[r2SCAN+rVV10] a shorted capacitor of polar (Pca21) Hf0.5Zr0.5O2 (001) between Ti-ended TiN(111) electrodes, 8 cation planes thick, ordered alloy, rock-salt TiN strained to fit the film, single domain, polarization counted from cubic fluorite, with Al in place of all the outermost cations and 1/2 O removed for each outermost cation at its top interface, polarized away from the top interface, planes counted from the interface that the polarization points away from (remark: not checked against measurements; the film became distorted at an interface): mean cation Bader charge in cation plane 7 = 2.54 e, mean cation Bader charge in cation plane 8 = 1.98 e
[r2SCAN+rVV10] ferroelectric Pca2_1 ZrO2(111) film sandwiched between Ru(0001) electrodes under short-circuit conditions, 8 cation planes thick, hcp Ru strained to fit the film, abrupt single-domain model, polarization counted from cubic fluorite, planes counted from the interface that the polarization points away from (remark: not checked against measurements): mean cation Bader charge in cation plane 7 = 2.68 e, mean cation Bader charge in cation plane 8 = 2.52 e
[r2SCAN+rVV10] tetragonal (P4mm) BaTiO3(001) sandwiched between short-circuited V(001) electrodes, 17 cation planes thick, ending in BaO, bcc V strained to fit the film, started as one domain, polarity named as it started, planes counted from the interface that the polarization points away from (remark: not checked against measurements; the electrode is strained by up to 5.9%; the film split into two opposed domains, so its polarization and field are only means): mean cation Bader charge in cation plane 7 = 1.56 e, mean cation Bader charge in cation plane 8 = 2.26 e, mean cation Bader charge in cation plane 9 = 1.55 e, mean cation Bader charge in cation plane 10 = 2.25 e, mean cation Bader charge in cation plane 11 = 1.55 e, mean cation Bader charge in cation plane 12 = 2.25 e